r2SCAN meta-GGA predicts that ThFe3Al2(11-21) [P6/mmm] has an E_vac − E_F of 3.91 eV.
r2SCAN+rVV10 predicts that Sc4GaS2(023) [Cmcm] has an E_vac − E_F of 3.42 eV.
r2SCAN meta-GGA predicts that TiWTc2(210) [Fm-3m] has an E_vac − E_F of 4.17 eV.
r2SCAN meta-GGA predicts that CaZn3Ga(110) [I4mm] has an E_vac − E_F of 3.91 eV.